First-principles data

[DFT-LDA] SnSSe, two-dimensional crystal, uniaxial ΔL/L_0 = +2.25% along the in-plane direction orthogonal to a shortest lattice vector: electron affinity = 5.74 eV
[DFT (PBE)] Pt3Ni4 (Cm, No. 8), magnetic ordering: ferromagnetic: net moment = 0.56 μB/atom
[DFT (PBEsol)] FeCo3 (P4/mmm, No. 123): density = 9.120 g/cm³, mean distance to the nearest neighbour = 2.440 Å, lattice constant a = 2.458 Å, lattice constant c = 7.014 Å, shortest distance from Co to another atom = 2.435 Å
[DFT-LDA] ordered Ge0.5Si2.5N4 (Pm, No. 6), -1.6% (010) biaxial strain: calculated band gap = 3.82 eV
[DFT (PBE)] AgInBi2 (Immm), +1% biaxial strain in the (001) plane: volume = 28.9 Å³/atom
[DFT (PBE)] PbSi2CGe2 (P3m1, No. 156): elastic constant C33 = 85.26 GPa, elastic constant C44 = 4.01 GPa
[DFT (PBE)] WReO6, sheet: density of states at the Fermi level = 0.231 states/eV per atom
[DFT-LDA] CdMg5Te6 (C2): volume = 25.7 Å³/atom